Relaxed structures from a DFT study of an In vacancy near the interface of Al2O3 on In0.5Ga0.5As(110)

They can include metastable forms and reference structures, such as a clean host or a free molecule. Learned potentials proposed many of the starting structures, and made any amorphous part.

A periodic cell (Al60As54Ga30H4In23O90, charge -1), relaxed in r2SCAN:
261
Lattice="11.849 0 0 0 12.4576 0 0.4713 -0.3127 30.4117" pbc="T T T"
As 7.358 8.459 0.1
As 1.569 8.412 0.226
As 1.673 4.326 0.28
As 7.544 4.389 0.383
As 1.737 0.254 0.626
Ga 9.005 10.187 0.59
Ga 8.886 6.637 0.693
As 7.948 0.142 0.76
Ga 2.742 10.435 0.908
Ga 2.751 6.436 1.038
Ga 2.934 2.377 1.065
Ga 8.828 2.469 1.157
H 8.758 0.024 2.029
As 10.469 6.042 2.446
In 6.121 8.45 2.427
In 0.075 8.234 2.504
In 5.99 0.098 2.586
In 11.794 0.271 2.624
In 6.054 4.342 2.584
As 10.455 10.427 2.567
As 4.439 10.464 2.624
As 10.616 2.621 2.733
As 4.476 6.413 2.712
As 4.536 2.237 2.81
As 1.579 4.246 4.285
Ga 9.081 6.338 4.493
As 1.69 0.117 4.618
As 7.63 0.104 4.644
Ga 9.03 2.198 4.615
As 7.652 4.284 4.645
As 1.699 8.35 4.59
As 7.649 8.389 4.561
Ga 8.993 10.468 4.609
Ga 2.999 6.213 4.747
Ga 3.007 10.465 4.686
Ga 2.97 2.284 4.791
In 0.17 4.235 6.503
As 10.358 6.279 6.64
In 6.034 8.372 6.648
In 6.027 0.079 6.728
In 11.94 0.089 6.694
As 10.365 2.179 6.702
In 6.027 4.232 6.709
As 4.431 6.303 6.743
In 11.929 8.366 6.655
As 4.429 10.451 6.699
As 10.351 10.461 6.678
As 4.426 2.153 6.781
As 1.654 4.211 8.71
Ga 9.009 6.275 8.734
As 1.67 8.363 8.742
As 7.636 8.352 8.734
Ga 8.98 10.444 8.745
As 1.685 0.057 8.776
As 7.623 0.066 8.802
Ga 9.001 2.138 8.765
Ga 3.035 2.151 8.83
As 7.631 4.205 8.781
Ga 3.029 6.279 8.773
Ga 3.045 10.433 8.757
In 11.946 4.182 10.832
As 4.426 6.258 10.801
As 10.339 6.259 10.845
In 6.032 8.321 10.817
In 11.932 8.351 10.834
As 4.452 10.408 10.78
As 10.313 10.42 10.826
In 11.936 0.033 10.855
In 6.008 0.053 10.881
As 4.402 2.113 10.898
As 10.333 2.114 10.85
In 6.014 4.179 10.851
Ga 8.866 10.422 12.845
As 1.731 -0.02 12.908
Ga 8.93 2.092 12.902
As 1.739 4.17 12.902
Ga 8.941 6.232 12.911
Ga 3.082 6.254 12.857
As 1.727 8.335 12.874
As 7.563 8.295 12.943
Ga 3.139 10.394 12.862
As 7.531 0.05 13.004
Ga 3.08 2.072 13.007
As 7.551 4.17 12.971
In 11.821 -0.069 14.843
As 10.238 10.336 14.847
As 10.438 2.106 14.853
As 10.378 6.22 14.938
In 11.903 8.353 14.894
As 4.516 10.437 14.911
In 12.007 4.163 14.979
As 4.318 6.228 14.985
In 5.92 4.141 15.071
In 5.97 8.276 15.064
As 4.397 2.031 15.154
In 6.202 0.036 15.339
Ga 2.539 6.447 16.713
Ga 2.909 10.269 16.742
As 1.533 -0.111 16.927
As 7.864 3.955 16.878
Ga 8.927 10.331 16.94
Ga 2.74 2.003 17.021
Ga 8.992 6.131 16.976
Ga 9.441 1.896 17.091
As 1.27 8.449 17.134
As 7.561 8.18 17.188
As 1.42 4.227 17.292
As 7.83 0.056 17.44
H 3.797 10.29 18.05
H 7.148 3.996 18.205
O 3.553 6.613 18.321
O 10.61 2.705 18.395
O 10.284 9.954 18.351
O 9.964 5.531 18.794
O 3.359 1.448 18.854
Al 11.225 4.292 18.919
O 10.423 0.362 19.125
O 5.047 4.057 19.094
Al 11.052 11.287 19.198
Al 2.092 0.099 19.291
Al 3.851 5.266 19.392
O 5.207 8.977 19.504
O 5.894 11.755 19.517
Al 3.879 7.834 19.556
Al 7.052 8.513 19.67
O 0.84 11.099 19.726
O 8.755 7.668 19.805
Al 9.76 9.083 19.808
Al 4.096 2.635 19.937
Al 11.049 1.746 19.973
O 8.03 9.954 19.983
O 1.049 1.324 20.221
O 2.857 4.036 20.19
Al 9.037 6.036 20.224
Al 4.853 10.609 20.16
O 5.991 2.249 20.332
O 3.195 11.288 20.3
Al 6.3 3.974 20.369
O 2.347 8.388 20.357
Al 6.313 0.558 20.543
O 7.4 5.36 20.501
O 0.886 5.763 20.463
O 4.573 6.497 20.489
O 11.025 3.592 20.618
Al 1.932 10.112 20.635
O 11.257 8.45 20.766
O 10.218 10.691 20.865
Al 0.863 7.411 20.963
O 7.992 0.39 21.121
Al 8.485 11.157 21.131
O 6.779 7.919 21.421
Al 1.769 4.611 21.452
O 3.632 2.062 21.621
Al 5.979 6.306 21.578
O 10.439 1.218 21.702
Al 1.917 1.748 21.698
O 9.924 5.935 21.813
O 5.494 4.486 21.869
O 5.185 10.123 21.909
O 5.333 0.307 21.975
Al 11.235 9.865 22.096
Al 10.373 4.197 22.156
O 1.178 9.841 22.205
Al 8.656 1.481 22.349
O 1.234 3.177 22.42
O 8.903 3.281 22.604
Al 6.602 9.262 22.58
O 2.705 5.378 22.741
O 7.908 10.508 22.667
O 1.387 0.459 22.785
O 0.634 7.081 22.772
Al 11.443 0.418 22.917
Al 5.026 1.879 22.873
Al 10.689 7.131 22.999
Al 4.779 11.478 23.016
O 5.236 6.54 23.15
O 6.829 2.068 23.198
Al 4.42 4.94 23.341
O 10.417 8.847 23.296
O 11.074 11.24 23.362
O 11.304 4.364 23.64
O 3.151 11.033 23.591
Al 2.019 9.694 23.792
O 8.927 0.481 23.856
Al 2.025 6.578 23.916
O 2.939 8.173 23.912
O 4.466 3.29 24.016
Al 7.668 3.402 23.989
O 4.269 0.733 24.195
O 11.309 1.589 24.234
Al 0.658 2.933 24.181
O 6.21 8.638 24.183
O 6.096 11.43 24.193
Al 2.451 0.24 24.269
Al 7.867 11.503 24.309
Al 4.583 7.589 24.386
O 10.156 6.575 24.585
O 6.828 4.682 24.712
Al 10.747 10.072 24.691
O 2.137 2.028 24.788
O 3.686 5.938 24.902
O 0.662 9.534 24.943
Al 9.786 1.471 25.065
O 8.954 10.314 25.109
Al 11.301 5.218 25.213
O 8.802 2.917 25.321
Al 3.728 2.52 25.429
O 0.974 6.261 25.39
Al 5.541 0.085 25.497
O 1.932 11.944 25.721
O 12.149 3.69 25.792
Al 6.598 8.36 25.887
O 7.331 0.061 25.968
O 7.563 6.87 26.113
Al 9.317 6.889 26.108
O 4.9 7.991 26.136
Al 6.817 5.207 26.357
O 4.872 1.529 26.459
O 4.723 11.238 26.454
O 3.055 3.815 26.607
Al 3.826 5.448 26.598
O 10.886 10.382 26.608
O 10.246 5.512 26.727
O 10.065 1.373 26.777
Al 0.803 9.76 26.755
O 2.594 9.547 26.857
Al 8.942 9.991 26.86
Al 3 11.311 26.902
O 7.116 9.666 26.955
Al 8.902 2.909 27.148
Al 1.225 6.649 27.131
Al 1.399 3.552 27.157
O 5.369 5.314 27.228
O 9.516 8.277 27.18
O 2.938 6.783 27.44
O 7.666 4.149 27.512
O 12.189 8.103 27.548
Al 3.779 8.392 27.466
Al 7.753 0.149 27.692
Al 5.726 10.503 27.761
O 0.764 5.098 27.937
O 1.038 2.015 27.977
O 9.022 11.398 27.966
Al 11.133 1.792 28.103
O 0.922 11.091 28.053
O 3.189 0.137 28.176
Al 4.798 0.969 28.18
O 7.916 1.813 28.198
O 10.325 3.37 28.321
Al 10.858 5.065 28.335
Al 10.89 11.208 28.328
O 6.15 12.128 28.402
O 4.717 9.363 28.549
Al 10.697 8.123 28.554
Al 1.414 0.254 28.748
Al 6.821 3.13 28.838
O 11.312 0.346 29.032
O 5.298 2.336 29.111
O 10.499 6.5 29.294
H 2.966 4.034 29.399
O 10.607 9.709 29.352

A periodic cell (Al60As54Ga30H4In23O90, charge -2, net moment 1 μB), relaxed in r2SCAN:
261
Lattice="11.849 0 0 0 12.4576 0 0.4713 -0.3127 30.4117" pbc="T T T"
As 7.347 8.466 0.117
As 1.577 8.383 0.24
As 1.664 4.305 0.325
As 7.567 4.364 0.39
As 1.747 0.228 0.623
Ga 8.941 10.246 0.61
As 7.958 0.129 0.681
Ga 9.22 2.495 0.743
Ga 8.821 6.609 0.694
Ga 2.738 10.411 0.926
Ga 2.945 2.35 1.076
Ga 2.757 6.413 1.07
H 8.814 0.237 1.924
As 10.443 6.026 2.434
In 6.105 8.426 2.432
In 6.045 0.055 2.521
In 0.052 8.214 2.5
In 11.804 0.257 2.627
In 6.096 4.294 2.555
As 10.454 10.415 2.56
As 4.44 10.452 2.638
As 10.636 2.59 2.744
As 4.495 6.365 2.728
As 4.569 2.192 2.804
As 1.598 4.227 4.291
Ga 9.076 6.311 4.487
As 1.703 0.093 4.624
As 7.644 0.079 4.62
Ga 9.053 2.167 4.571
As 7.665 4.251 4.64
As 1.701 8.325 4.583
As 7.655 8.373 4.56
Ga 9.008 10.451 4.598
Ga 3.015 6.193 4.75
Ga 3.01 10.441 4.691
Ga 2.993 2.257 4.775
In 0.172 4.203 6.493
As 10.365 6.256 6.64
In 11.936 8.345 6.646
In 6.049 8.354 6.645
In 6.044 0.059 6.699
In 11.947 0.077 6.69
As 10.361 2.155 6.701
In 6.042 4.212 6.696
As 4.441 10.431 6.705
As 10.361 10.442 6.681
As 4.44 2.133 6.781
As 4.447 6.285 6.753
As 1.663 4.194 8.709
Ga 9.021 6.256 8.729
As 1.679 8.346 8.741
As 7.65 8.336 8.739
Ga 8.993 10.43 8.742
As 1.695 0.041 8.778
As 7.632 0.05 8.793
Ga 3.047 2.135 8.824
Ga 9.017 2.121 8.765
As 7.64 4.186 8.782
Ga 3.041 6.262 8.773
Ga 3.056 10.417 8.755
In 6.025 4.167 10.848
In 11.958 4.168 10.829
As 4.434 6.245 10.81
In 6.042 8.308 10.815
In 11.942 8.338 10.83
As 4.46 10.396 10.786
As 10.322 10.409 10.832
In 6.021 0.041 10.87
In 11.946 0.022 10.853
As 4.411 2.101 10.903
As 10.341 2.102 10.861
As 10.349 6.245 10.85
Ga 8.876 10.414 12.849
As 1.737 -0.028 12.915
Ga 8.939 2.084 12.909
As 1.745 4.161 12.91
Ga 3.09 6.246 12.863
Ga 8.951 6.223 12.914
As 1.733 8.326 12.878
As 7.571 8.286 12.949
Ga 3.147 10.385 12.863
As 7.537 0.042 13.005
Ga 3.089 2.064 13.009
As 7.558 4.162 12.976
In 11.827 -0.073 14.849
As 10.441 2.102 14.868
In 11.91 8.349 14.898
As 10.242 10.332 14.858
As 4.523 10.432 14.915
In 12.012 4.159 14.986
As 4.324 6.223 14.997
As 10.382 6.216 14.95
In 5.928 4.137 15.074
In 5.978 8.272 15.067
As 4.403 2.027 15.164
In 6.21 0.032 15.339
Ga 2.544 6.444 16.724
Ga 2.918 10.272 16.747
As 1.538 -0.111 16.938
As 7.865 3.954 16.893
Ga 8.928 10.331 16.949
Ga 2.746 2.002 17.032
Ga 8.991 6.131 16.985
Ga 9.446 1.897 17.108
As 1.279 8.451 17.14
As 7.559 8.18 17.201
As 1.421 4.226 17.303
As 7.83 0.055 17.448
H 3.811 10.299 18.052
H 7.142 3.998 18.216
O 3.55 6.612 18.337
O 10.614 2.707 18.411
O 10.277 9.956 18.368
O 9.959 5.529 18.808
O 3.355 1.448 18.869
Al 11.226 4.296 18.939
O 10.416 0.366 19.145
O 5.037 4.057 19.113
Al 11.04 11.288 19.222
Al 2.085 0.101 19.303
Al 3.842 5.266 19.413
O 5.198 8.978 19.518
O 5.896 11.757 19.535
Al 3.871 7.835 19.571
Al 7.042 8.512 19.69
O 0.831 11.102 19.739
O 8.743 7.667 19.819
Al 9.748 9.082 19.821
Al 11.044 1.748 19.996
Al 4.087 2.634 19.957
O 8.022 9.952 20.002
O 1.043 1.329 20.232
O 2.845 4.035 20.206
Al 9.024 6.033 20.234
Al 4.849 10.613 20.174
O 5.986 2.249 20.343
O 3.188 11.286 20.304
Al 6.289 3.973 20.389
O 2.336 8.389 20.367
O 7.387 5.359 20.515
O 0.871 5.76 20.465
O 4.561 6.499 20.508
Al 6.314 0.561 20.564
O 11.017 3.59 20.636
Al 1.923 10.114 20.651
O 11.246 8.449 20.77
O 10.207 10.692 20.879
Al 0.849 7.409 20.97
O 7.991 0.391 21.149
Al 8.474 11.154 21.154
O 6.766 7.919 21.441
Al 1.75 4.608 21.465
O 3.622 2.06 21.638
Al 5.965 6.305 21.601
O 10.436 1.218 21.729
Al 1.905 1.748 21.716
O 9.911 5.931 21.817
O 5.477 4.484 21.884
O 5.177 10.128 21.918
O 5.327 0.308 21.988
Al 11.224 9.865 22.11
Al 10.356 4.194 22.172
O 1.164 9.837 22.215
Al 8.657 1.473 22.388
O 1.221 3.176 22.438
O 8.886 3.278 22.614
Al 6.587 9.267 22.6
O 2.689 5.381 22.746
O 7.892 10.512 22.687
O 1.37 0.456 22.793
O 0.616 7.077 22.774
Al 5.014 1.874 22.899
Al 11.429 0.416 22.951
Al 10.671 7.131 23.001
Al 4.766 11.482 23.031
O 6.818 2.06 23.225
O 5.22 6.533 23.171
O 10.391 8.846 23.294
Al 4.399 4.935 23.359
O 11.059 11.234 23.377
O 11.287 4.364 23.65
O 3.136 11.026 23.579
Al 2.004 9.694 23.809
O 8.93 0.481 23.9
Al 2.006 6.577 23.927
O 2.923 8.169 23.914
O 4.445 3.286 24.038
Al 7.665 3.391 24.013
O 4.255 0.714 24.194
Al 0.643 2.933 24.206
O 6.183 8.638 24.195
O 6.077 11.422 24.212
Al 2.44 0.233 24.272
O 11.302 1.582 24.273
Al 7.848 11.512 24.342
Al 4.561 7.584 24.402
O 10.127 6.576 24.577
O 6.825 4.683 24.71
Al 10.723 10.065 24.703
O 2.124 2.019 24.797
O 3.653 5.928 24.913
O 0.632 9.507 24.937
Al 9.796 1.456 25.142
O 8.931 10.305 25.12
Al 11.283 5.226 25.222
O 8.803 2.908 25.336
O 0.951 6.273 25.395
Al 5.51 0.076 25.517
Al 3.696 2.533 25.46
O 1.902 11.917 25.699
O 12.139 3.705 25.8
Al 6.571 8.363 25.9
O 7.304 0.052 25.985
O 7.539 6.877 26.112
Al 9.294 6.905 26.104
O 4.879 7.979 26.148
Al 6.793 5.211 26.356
O 4.85 1.535 26.46
O 4.67 11.243 26.471
O 3.003 3.804 26.638
Al 3.783 5.434 26.612
O 10.878 10.382 26.604
O 10.245 5.557 26.726
Al 0.788 9.736 26.746
O 2.578 9.52 26.821
O 10.052 1.39 26.863
Al 8.903 9.993 26.873
Al 2.932 11.305 26.931
O 7.077 9.673 26.964
Al 1.196 6.648 27.144
Al 8.879 2.927 27.162
Al 1.336 3.538 27.205
O 5.336 5.303 27.211
O 9.488 8.289 27.181
O 2.911 6.776 27.45
O 7.641 4.168 27.509
Al 3.752 8.385 27.472
O 12.16 8.102 27.554
Al 7.731 0.159 27.715
Al 5.684 10.514 27.77
O 0.735 5.109 27.958
O 0.964 11.073 28.024
O 9.002 11.399 27.962
O 0.948 2.035 28.065
O 3.149 0.177 28.161
Al 4.769 0.989 28.187
O 7.867 1.832 28.188
Al 11.025 1.809 28.32
O 10.274 3.441 28.286
Al 10.826 5.105 28.341
Al 10.885 11.178 28.317
O 6.115 12.137 28.407
Al 10.666 8.133 28.568
O 4.678 9.369 28.554
Al 1.378 0.259 28.756
Al 6.8 3.157 28.857
O 11.332 0.26 29.05
O 5.269 2.359 29.112
O 10.471 6.522 29.306
H 2.933 4.024 29.43
O 10.59 9.712 29.353

A periodic cell (Al60As54Ga30H4In23O90, charge -2, net moment 1 μB), relaxed in r2SCAN:
261
Lattice="11.849 0 0 0 12.4576 0 0.4713 -0.3127 30.4117" pbc="T T T"
As 7.347 8.457 0.116
As 1.548 8.37 0.206
As 7.524 4.394 0.394
As 1.449 4.371 0.632
Ga 3.017 6.329 0.568
Ga 8.988 10.182 0.622
As 1.722 0.24 0.653
Ga 8.865 6.631 0.719
As 7.916 0.14 0.768
Ga 2.68 10.384 0.879
Ga 2.795 2.443 1.105
Ga 8.79 2.47 1.18
H 8.722 0.018 2.039
In 0.109 8.211 2.43
In 6.06 8.385 2.428
As 10.453 6.04 2.464
In 5.936 0.08 2.575
In 11.754 0.251 2.606
In 6 4.372 2.593
As 4.381 6.391 2.631
As 4.405 10.434 2.596
As 10.442 10.396 2.592
As 4.506 2.234 2.769
As 10.577 2.607 2.758
As 1.572 4.226 4.275
Ga 9.05 6.334 4.493
As 1.669 0.102 4.604
As 7.587 0.082 4.64
Ga 8.988 2.171 4.614
As 7.63 4.269 4.64
As 1.675 8.337 4.569
As 7.613 8.378 4.558
Ga 8.96 10.453 4.603
Ga 3.001 6.215 4.663
Ga 2.987 10.446 4.655
Ga 2.974 2.257 4.753
In 0.138 4.217 6.481
As 10.338 6.269 6.642
In 6.002 8.35 6.636
In 11.915 8.355 6.628
In 5.999 0.062 6.723
In 11.926 0.074 6.678
As 10.339 2.157 6.701
In 6.005 4.224 6.694
As 4.393 6.282 6.713
As 4.401 10.435 6.692
As 10.33 10.447 6.677
As 4.405 2.142 6.775
As 1.634 4.198 8.699
Ga 8.993 6.264 8.729
As 1.65 8.35 8.732
As 7.615 8.339 8.729
Ga 3.028 10.418 8.746
Ga 8.965 10.43 8.738
As 1.667 0.044 8.773
As 7.606 0.052 8.8
Ga 3.018 2.139 8.817
Ga 8.985 2.126 8.762
As 7.612 4.193 8.776
Ga 3.013 6.266 8.75
In 11.923 0.022 10.85
In 6.001 4.17 10.844
In 11.934 4.172 10.823
As 4.409 6.247 10.793
As 10.325 6.249 10.848
In 6.019 8.31 10.813
In 11.921 8.34 10.825
As 4.436 10.397 10.78
As 10.298 10.409 10.829
In 5.996 0.043 10.876
As 4.387 2.104 10.896
As 10.319 2.104 10.854
Ga 8.858 10.413 12.849
As 1.72 -0.029 12.911
Ga 8.922 2.084 12.905
As 1.728 4.162 12.903
Ga 3.074 6.247 12.853
Ga 8.931 6.223 12.912
As 1.716 8.327 12.873
As 7.551 8.286 12.948
Ga 3.131 10.385 12.862
As 7.52 0.042 13.007
Ga 3.071 2.064 13.004
As 7.539 4.161 12.972
In 11.817 -0.076 14.85
As 10.432 2.1 14.861
As 10.368 6.213 14.947
In 11.897 8.344 14.894
As 10.231 10.329 14.856
As 4.508 10.429 14.919
In 12.001 4.158 14.983
As 4.309 6.222 14.99
In 5.915 4.136 15.072
In 5.966 8.27 15.072
As 4.391 2.025 15.159
In 6.198 0.029 15.343
Ga 2.537 6.443 16.724
Ga 2.901 10.258 16.75
As 1.531 -0.117 16.94
As 7.857 3.952 16.888
Ga 2.74 1.998 17.03
Ga 8.986 6.127 16.988
Ga 8.928 10.325 16.953
Ga 9.436 1.893 17.098
As 1.26 8.441 17.139
As 7.556 8.175 17.205
As 1.414 4.222 17.301
As 7.828 0.051 17.449
H 3.785 10.265 18.062
H 7.142 3.991 18.215
O 3.55 6.615 18.336
O 10.6 2.699 18.408
O 10.285 9.948 18.368
O 9.96 5.525 18.811
O 3.362 1.448 18.864
Al 11.219 4.285 18.926
O 10.433 0.356 19.133
O 5.047 4.062 19.108
Al 11.056 11.279 19.216
Al 2.096 0.097 19.303
Al 3.849 5.269 19.41
O 5.209 8.979 19.522
O 5.893 11.756 19.522
Al 3.88 7.838 19.568
Al 7.053 8.512 19.693
O 0.844 11.096 19.744
O 8.756 7.666 19.827
Al 9.762 9.079 19.826
Al 4.099 2.636 19.948
Al 11.055 1.74 19.985
O 8.033 9.953 19.998
O 1.055 1.324 20.23
O 2.857 4.035 20.202
Al 9.039 6.033 20.245
Al 4.859 10.612 20.181
O 5.998 2.252 20.334
O 3.199 11.289 20.312
Al 6.298 3.977 20.385
O 2.35 8.393 20.373
Al 6.323 0.56 20.545
O 7.401 5.36 20.521
O 0.898 5.771 20.482
O 4.573 6.502 20.503
O 11.037 3.59 20.628
Al 1.937 10.115 20.66
O 11.26 8.448 20.782
O 10.22 10.687 20.882
Al 0.868 7.415 20.99
O 8.001 0.386 21.127
Al 8.487 11.15 21.151
O 6.777 7.921 21.444
Al 1.772 4.611 21.468
O 3.639 2.063 21.632
Al 5.975 6.309 21.601
O 10.449 1.208 21.711
Al 1.922 1.748 21.71
O 9.931 5.931 21.831
O 5.487 4.488 21.881
O 5.19 10.129 21.924
O 5.346 0.308 21.977
Al 11.235 9.86 22.117
Al 10.389 4.195 22.169
O 1.178 9.833 22.224
Al 8.666 1.473 22.359
O 1.236 3.175 22.431
O 8.92 3.273 22.604
Al 6.599 9.265 22.608
O 7.912 10.504 22.685
O 1.393 0.456 22.792
O 2.706 5.374 22.76
O 0.637 7.079 22.795
Al 11.451 0.413 22.931
Al 5.035 1.876 22.886
Al 10.692 7.126 23.027
Al 4.781 11.49 23.031
O 6.841 2.07 23.197
O 5.23 6.541 23.17
O 10.417 8.842 23.314
Al 4.419 4.939 23.363
O 11.077 11.236 23.378
O 3.152 11.026 23.589
O 11.312 4.364 23.658
Al 2.022 9.693 23.816
O 8.936 0.478 23.867
Al 2.029 6.573 23.944
O 2.94 8.171 23.933
O 4.478 3.286 24.036
Al 7.69 3.399 23.988
O 4.28 0.711 24.18
O 11.318 1.587 24.243
Al 0.666 2.932 24.2
O 6.203 8.636 24.206
O 6.101 11.423 24.204
Al 2.463 0.237 24.275
Al 7.87 11.505 24.334
Al 4.581 7.586 24.417
O 10.159 6.569 24.609
O 6.868 4.701 24.681
Al 10.748 10.072 24.716
O 2.152 2.028 24.789
O 3.678 5.933 24.919
O 0.661 9.532 24.961
Al 9.797 1.468 25.081
O 8.955 10.313 25.127
Al 11.307 5.215 25.238
O 8.816 2.915 25.325
O 0.975 6.257 25.413
Al 5.536 0.077 25.509
Al 3.725 2.54 25.457
O 1.943 11.939 25.721
O 12.157 3.685 25.811
Al 6.596 8.36 25.914
O 7.33 0.066 25.973
O 7.574 6.877 26.119
Al 9.33 6.892 26.14
O 4.9 7.986 26.166
Al 6.842 5.208 26.333
O 4.857 1.52 26.454
O 4.717 11.234 26.462
O 3.047 3.816 26.632
Al 3.823 5.448 26.623
O 10.885 10.383 26.621
O 10.079 1.379 26.79
O 10.265 5.515 26.753
Al 0.802 9.754 26.778
O 2.593 9.545 26.876
Al 8.942 9.992 26.883
Al 2.992 11.312 26.924
O 7.114 9.673 26.97
Al 8.916 2.917 27.157
Al 1.395 3.551 27.191
O 5.385 5.275 27.175
Al 1.222 6.647 27.161
O 9.517 8.281 27.207
O 2.935 6.785 27.442
O 7.693 4.17 27.501
Al 3.775 8.391 27.507
O 12.177 8.101 27.552
Al 7.75 0.163 27.703
Al 5.723 10.514 27.776
O 1.039 2.014 28.001
O 0.774 5.092 27.97
O 9.02 11.412 27.971
Al 11.135 1.792 28.131
O 0.921 11.104 28.055
O 3.188 0.143 28.189
Al 4.791 0.987 28.191
O 7.915 1.831 28.193
O 10.332 3.371 28.336
Al 10.888 11.213 28.347
Al 10.866 5.065 28.372
O 6.145 12.143 28.404
Al 10.703 8.128 28.59
O 4.718 9.379 28.567
Al 1.416 0.253 28.788
Al 6.818 3.166 28.829
O 11.304 0.345 29.056
O 5.302 2.371 29.074
O 10.5 6.502 29.315
O 10.595 9.721 29.366
H 4.521 5.942 29.801
